DFT results

orthorhombic Ga2TaAsO8 [Cmmm] | LC-ωPBE | calculated band gap: 8.5 eV
trigonal HfSeTe [P3m1], +3% biaxial strain in the (0001) plane | LDA | calculated band gap: 0.0 eV
orthorhombic CaO3 [Aea2], +1% biaxial strain in the (001) plane | LDA | calculated band gap: 2.1 eV
Th2NAsO [P3m1], +1.5% biaxial strain in the (0001) plane, other dimensions held | PBE0 | calculated band gap: 2.2 eV
tetragonal ordered CaS0.75Se0.25 [P4/mmm] | LDA (VWN) | calculated band gap: 2.0 eV
B-type Y2O3, +0.75% uniaxial strain along [100] | HSE06 | calculated band gap: 5.6 eV [experimental value: unstrained Y2O3 (cubic, Ia-3): band gap = 5.6 eV]
monoclinic Sn2Pt2S6TeSe [Cm] | LDA (remark: doubtful: the gap is so narrow that the bands may be crossed or inverted) | calculated band gap: 0.1 eV
AgSn2 [P63/mmc] | HSEsol | calculated band gap: 0.0 eV
Hf2SnS4Se2 [Cm] | HSE06+D3(BJ) | calculated band gap: 1.1 eV
orthorhombic SrZn2O3 [Immm] | RS-DDH | calculated band gap: 3.4 eV
tetragonal ScTa3Ag4 [I4mm] | r2SCAN | calculated band gap: 0.0 eV
tetragonal CsZnTlF4 [I4mm] | PBEsol | calculated band gap: 4.0 eV
ullmannite-type IrBiTe | DD-PBE0+SOC | calculated band gap: 0.5 eV
triclinic Ge3Se4O2 [P1] | HSE06 | calculated band gap: 2.2 eV
trigonal Cd4Pb2Se5Te [P3m1], at 0.5 GPa | GW (G0W0 from r2SCAN) | calculated band gap: 1.1 eV
Sn4ZrS4Se6 [P3m1] | HSE06+D3(BJ) | calculated band gap: 1.3 eV
LiSe [P-1] | r2SCAN | calculated band gap: 1.0 eV
rhombohedral RbLi2As [R-3m] | MN15-L | calculated band gap: 0.5 eV
In2Sb2S3Se3 [R3m] | DD-RSH-CAM | calculated band gap: 1.2 eV
Hf2ZrC [C2/m] | PBEsol | calculated band gap: 0.0 eV
tetragonal SrAuIn2Ge [I4mm], -0.5% uniaxial strain along [110] | OFR2 | calculated band gap: 0.0 eV
monoclinic O [C2/m] | DD-PBE0 | calculated band gap: 3.0 eV
tetragonal LaPt2Al2B [P4/mmm] | PBEsol | calculated band gap: 0.0 eV
Mg3CuAl3Si2 [P-62m] | HSE06 | calculated band gap: 0.0 eV